- α-cristobalite SiO2(101) with 4.9 single silanols per nm², band of the Si-O stretch of O bonded to Mo and Si (one mode per cell) at the reacting site after the step O-MoOCl3* + H2O → O-MoOCl2(OH)* + HCl (earlier: MoOCl4 binds at O-H and loses Cl as HCl), 1.6 nm² cell: rev-vdW-DF2 (remark: not checked against measurements; the product may have lower forms) IR intensity per cell with the field normal to the surface 100 km/mol
- amorphous InGaZnO4 with 6.9 OH per nm², band of the twist of SiH2 bonded to N and O (mixed with the C-C stretch of CH3 bonded to C; one mode per cell) at the reacting site before the step O-SiH2(NHtBu)* + H2O → O-SiH2(OH)* + tBuNH2 (earlier: SiH2(NHtBu)2 binds at O-H and loses NHtBu as tBuNH2), 1.2 nm² cell: rev-vdW-DF2 (remark: not checked against measurements; one small patch, and a learned potential made the glass) IR intensity per cell with the field normal to the surface 0.0 km/mol
- otherwise pristine 2×1-reconstructed silicon (001) surface, band of the bend of SiH bonded to two Ge and Si (the higher in wavenumber of 2 such; one mode per cell) at the reacting site after the step SiH2* → SiH* + H* (bridging neighbouring atoms of two dimers in one row (Ge and Ge)), supercell cross-section 2.4 nm²: DFT-PBEsol (remark: not checked against measurements; the product may have lower forms) IR intensity per cell with the field normal to the surface 0.0 km/mol
- β-Si3N4(0001) with 6.0 NH2/nm² and 6.0 NH/nm², band of the scissor of NH2 bonded to Hf and Si (mixed with the scissor of NH2 bonded to Hf; scissor of NH2 bonded to Si; 2 modes per cell) at the reacting site before the step N-H* + N-Hf(NH2)3* → (N)2Hf(NH2)2* + NH3 (earlier: HfCl4 binds at N-H and loses Cl as HCl, then NH3 replaces the grafted group's Cl with NH2, releasing HCl (three times)), supercell cross-section 1.5 nm²: r2SCAN+rVV10 (remark: not checked against measurements) IR intensity per cell with the field normal to the surface 0.2 km/mol
- clean Ru(0001), band of the Ru-C stretch of CH bonded to two C and Ru (one mode per cell) at the reacting site after the step RuCp2 → C10H9Ru* + H* (RuCp2 dissociates at a C-H bond of a ring), supercell cross-section 1.0 nm²: r2SCAN+rVV10 (remark: not checked against measurements; the product may have lower forms) IR intensity per cell with the field normal to the surface 0.1 km/mol
- clean Rh(111), band of the symmetric Co-C stretch of CH bonded to two C and Co (one mode per cell) at the reacting site after the step CoCp(CO)2 → Co(C5H5)(CO)* + CO*, supercell cross-section 1.0 nm²: DFT-PBEsol (remark: not checked against measurements; the product may have lower forms) IR intensity per cell with the field normal to the surface 1.7 km/mol